Calculated properties

Compound & System & Method & Remark & Log10 of an upper bound on the high-pressure rate constant in s⁻¹ (200 °C) & Log10 of an upper bound on the high-pressure rate constant in s⁻¹ (300 °C) & Log10 of an upper bound on the high-pressure rate constant in s⁻¹ (400 °C) \\
\hline
the gas-phase reaction Al(NEt2)3 → Al(NEt2)2 + NEt2 & - & a collision-limit estimate on ωB97M(2)//PBE0-D3(BJ) & not checked against measurements & -21.8 & -14.4 & -9.2 \\
gas-phase reaction NiBr → Ni + Br & - & a collision-limit estimate on ωB97M(2)//PBE0-D3(BJ) & not checked against measurements; a ground state's spin is unsure & -24.3 & -17.5 & -12.7 \\
gas-phase reaction BiH2Br → BiH2 + Br & - & a collision-limit estimate on CCSD(T)//PBE0-D3(BJ) & not checked against measurements & -11.1 & -6.4 & -3.2 \\
the gas-phase reaction GeCl3(Me-amd) → GeCl3 + Me-amd & Me-amd: N,N'-dimethylacetamidinato & a collision-limit estimate on CCSD(T)//PBE0-D3(BJ) & not checked against measurements; the program warned about an electronic state & -18.5 & -11.8 & -7.0 \\
gas-phase reaction GaMe2(NCO) → GaMe2 + NCO & - & a collision-limit estimate on CCSD(T)//PBE0-D3(BJ) & not checked against measurements & -32.5 & -23.6 & -17.4 \\
the gas-phase reaction Sc(acnac)3 → Sc(acnac)2 + acnac & acnac: 4-methylamino-3-penten-2-onato & a collision-limit estimate on ωB97M-V//PBE0-D3(BJ) & not checked against measurements; the functionals disagree widely & -30.4 & -21.3 & -14.9 \\
the gas-phase reaction MoF5(SMe) → MoF5 + SMe & - & a collision-limit estimate on ωB97M-V//PBE0-D3(BJ) & not checked against measurements; unsure, as CCSD(T) disagrees & 7.7 & 9.7 & 11.1 \\
gas-phase reaction WMeCl5 → WCl5 + Me & - & a collision-limit estimate on CCSD(T)//PBE0-D3(BJ) & not checked against measurements; spin-orbit coupling is treated only roughly & 7.2 & 9.1 & 10.3 \\
the gas-phase reaction ZnMe(SiH3) → ZnMe + SiH3 & - & a collision-limit estimate on PBE0-D3(BJ) & not checked against measurements & -13.5 & -8.1 & -4.3 \\
gas-phase reaction La(C5Me5)3 → La(C5Me5)2 + C5Me5 & - & a collision-limit estimate on PBE0-D3(BJ) & not checked against measurements; the functionals disagree widely & -5.9 & -0.8 & 2.8 \\
gas-phase reaction Ir(EtCp)(chd) → Ir(EtCp) + chd & chd: 1,3-cyclohexadiene & a collision-limit estimate on PBE0-D3(BJ) & not checked against measurements & -29.5 & -20.5 & -14.3 \\
the gas-phase reaction SiCl2(NHMe2) → SiCl2 + HNMe2 & - & a collision-limit estimate on ωB97M-V//PBE0-D3(BJ) & not checked against measurements & 6.0 & 8.2 & 9.7 \\
the gas-phase reaction Ir(hfac)(C2H4)2 → Ir(C2H4)2 + hfac & hfac: hexafluoroacetylacetonato & a collision-limit estimate on ωB97M(2)//PBE0-D3(BJ) & not checked against measurements & -24.6 & -16.5 & -10.8 \\
gas-phase reaction SiH → Si + H & - & a collision-limit estimate on ωB97M(2)//PBE0-D3(BJ) & not checked against measurements & -17.7 & -11.9 & -7.9 \\
the gas-phase reaction Co(CO)2(NO)(NH3) → Co(CO)2(NO) + NH3 & - & a collision-limit estimate on PBE0-D3(BJ) & not checked against measurements & 7.0 & 8.8 & 10.1 \\
gas-phase reaction Hf(iBu)Cl3 → HfCl3 + iBu & - & a collision-limit estimate on CCSD(T)//PBE0-D3(BJ) & not checked against measurements & -14.4 & -8.4 & -4.2 \\
the gas-phase reaction GeH2(PH3) → GeH2 + PH3 & - & a collision-limit estimate on r²SCAN-D4//PBE0-D3(BJ) & not checked against measurements & 5.2 & 7.1 & 8.5 \\
the gas-phase reaction ReO3(NEtMe) → ReO3 + NEtMe & - & a collision-limit estimate on ωB97M-V//PBE0-D3(BJ) & not checked against measurements & -18.0 & -11.5 & -6.9 \\
the gas-phase reaction [ZnHF]2 → 2 ZnHF & - & a collision-limit estimate on r²SCAN-D4//PBE0-D3(BJ) & not checked against measurements & 2.5 & 4.9 & 6.6 \\
the gas-phase reaction NbEt5 → NbEt4 + Et & - & a collision-limit estimate on ωB97M(2)//PBE0-D3(BJ) & not checked against measurements & 0.7 & 4.3 & 6.8 \\
gas-phase reaction InCl2I → InCl2 + I & - & a collision-limit estimate on PBE0-D3(BJ) & not checked against measurements & -11.1 & -6.2 & -2.8 \\
gas-phase reaction RuCpCl(CO)2 → RuCpCl(CO) + CO & - & a collision-limit estimate on ωB97M(2)//PBE0-D3(BJ) & not checked against measurements & 1.1 & 4.1 & 6.1 \\
the gas-phase reaction Mo(PF3)5 → Mo(PF3)4 + PF3 & - & a collision-limit estimate on ωB97M(2)//PBE0-D3(BJ) & not checked against measurements & -0.3 & 2.9 & 5.2 \\
gas-phase reaction Fe(vtms)(CO)4 → Fe(CO)4 + SiMe3(vinyl) & vtms: vinyltrimethylsilane & a collision-limit estimate on r²SCAN-D4//PBE0-D3(BJ) & not checked against measurements; a ground state's spin is unsure & 6.2 & 8.8 & 10.6 \\